At the PBEsol on HSE06 geometries level, interstitial N in wurtzite AlN [P63mc] (charge -2, spin 1/2, about Cs symmetry, nucleus: Al with 4 N at 1.77 to 1.90 Å, 3.1 Å from the atom with the most spin) (remark: this charge is never the stable one; the isotropic part lacks core polarization) shows a ²⁷Al isotropic hyperfine coupling constant of -8.58 MHz and a ²⁷Al anisotropic hyperfine constant b (A∥ = a + 2b) of 1.29 MHz. According to r2SCAN on HSE06 geometries, an O-site vacancy adjacent to a N-on-O substitution (V_O–N_O) in alpha-alumina (charge +2, spin 1/2, about C1 symmetry, nucleus: Al with 4 O at 1.75 to 1.96 Å and 1 N at 1.86 Å, 1.86 Å from the atom with the most spin) (remark: the isotropic part lacks core polarization) has a ²⁷Al isotropic hyperfine coupling constant of -33.5 MHz and a ²⁷Al anisotropic hyperfine constant b (A∥ = a + 2b) of 0.83 MHz.